DFT results

the tetragonal Al<sub>3</sub>Rh<sub>2</sub>Ti(110) surface (space group #123) (4.2 Å thick film) was studied in PBEsol, where its electronic density of states near the Fermi level (within about 0.2 eV) equals 0.802 states/eV per atom.

Ge substituting for Al in La2FeAlO6 (space group C2/m) (1 in 4) was studied in r²SCAN+rVV10 (remark: not the ground state; doubtful: it includes the strain energy of another functional's geometry), where its ΔE<sub>sub</sub> equals 4.3 eV.

The (110) surface of RuZn4 (space group I4/m) (13.2 Å film) was studied in HSE06, where its theoretical bandgap equals 0.0 eV.

Within HSE06, a freestanding sheet of monoclinic MoTiSeTe<sub>3</sub> (space group #12) (1-layer slab) (remark: doubtful: it includes the strain energy of another functional's geometry) is found to have an enthalpy of formation of -0.6 eV/atom.